| Formula | Case | Theory | Remark | Magnesium segregation energy relative to the mid-slab position, negative values favorable [eV per Mg] |
|---|---|---|---|---|
| freestanding (001)-oriented Hf0.5Zr0.5O2 thin film 6 cation layers thick, cut from the ferroelectric orthorhombic Pca2_1 phase | polarization along c, alternating Hf and Zr planes, 1×2 surface cell, 2 × (OH⁻ on +P, H⁺ on −P), 1 Mg on Hf sites and 1 O vacancy per 53 Å² cell, dopants in the surface cation layer on the −P side | PBEsol on r2SCAN+rVV10 geometries | the same calculation in r2SCAN+rVV10 missed its lab check; includes a lasting rearrangement of the host; the doped film is only metastable with the dopants in the middle; includes a rearrangement of a face with the dopants in the middle | -1.076 |
| freestanding (001)-oriented ZrO2 thin film 6 cation layers thick, cut from the ferroelectric orthorhombic Pca2_1 phase | polar axis along c, 1×2 supercell (53 Å²) with 2 OH⁻ adsorbed on the positive surface and 2 H⁺ on the negative surface, 1 Mg substituting for Zr and 1 oxygen vacancy, dopants in the outermost cation layer of the negative polar surface | one-shot HSE06 on r2SCAN+rVV10 orbitals and geometries | the same calculation in r2SCAN+rVV10 missed its lab check; the doped film is only metastable with the dopants in the middle; includes a rearrangement of a face with the dopants in the middle | -0.572 |